According to HSE06, a (0 1 0) slab of magnesium sesquicarbide (Mg2C3) (space group No. 12) (film thickness 7.0 Å) has a computed band gap of 2.33 eV.
At the r²SCAN+SOC level, a (10-10) slab of RuTiP (space group No. 189) (film thickness 16.1 Å) shows a density of states within about 0.2 eV of the Fermi level of 0.672 states/eV per atom.
At the r2SCAN level, Rh8W3Mo (space group No. 8) shows a density of 14.29 g/cm³, a mean distance to the nearest neighbour of 2.692 Å, a lattice constant a of 5.506 Å, a lattice constant b of 8.746 Å, a lattice constant c of 7.229 Å and a β of the conventional cell of 101.0 °.
According to LDA, Cd2TeSe (space group No. 115) has a volume of 30.2 Å³/atom.
According to r2SCAN, a (0001) slab of Co3Ta (space group No. 194) (film thickness 6.2 Å) has a surface energy of 2.49 J/m2.
According to MN15, a neutral Te vacancy (site 2 of 3) in Mo2STe3 (space group P3m1) (24-atom cell) (remark: doubtful: the step to a band edge, which was taken from another method's bands, may not hold here) has a computed widest gap near the Fermi level of 1.994 eV and a computed gap between filled and empty levels of 1.994 eV.
According to PBEsol, a (11-20) slab of CdK2Cs2P2 (space group No. 166) (film thickness 11.5 Å) has an electron affinity of 1.97 eV.
According to optB88-vdW+U, Cl substituting for O in LaVO4 (space group I41/a) (12.5% Cl) has a net spin moment of the cell of 1 μB and a largest spin moment on one atom of 0.964 μB.